Calculated properties

We ran transition-state theory on optB88-vdW//r2SCAN+rVV10 (no better than guessing on published processes) on the initial uptake of (1-ethyl-1,4-cyclohexadiene)(ethylbenzene)ruthenium with no inhibitor on bare Ru(0001) versus 4H-SiC(0001), with one OH on each top Si atom (precursor at 10 Pa) (remark: r2SCAN+rVV10 missed its lab check on sticking probabilities; first steps on ideal surfaces, not a film's selectivity; the limits are for a further step that takes 1 s or no time; this approach missed its lab check on selectivity; uptake on Ru(0001) may be too high; uptake on hydroxylated SiC is rough) and found that its lower-bound log₁₀ uptake-rate ratio, Ru(0001)/hydroxylated SiC, at 150 °C is 14.2, its lower-bound log₁₀ uptake-rate ratio, Ru(0001)/hydroxylated SiC, at 250 °C is 12.5, its lower-bound log₁₀ uptake-rate ratio, Ru(0001)/hydroxylated SiC, at 350 °C is 11.3, its upper limit of the base-10 logarithm of the rate of uptake on Ru(0001) relative to that on hydroxylated SiC at 150 °C is 21.4, its upper limit of the base-10 logarithm of the rate of uptake on Ru(0001) relative to that on hydroxylated SiC at 250 °C is 19.9 and its upper limit of the base-10 logarithm of the rate of uptake on Ru(0001) relative to that on hydroxylated SiC at 350 °C is 17.5.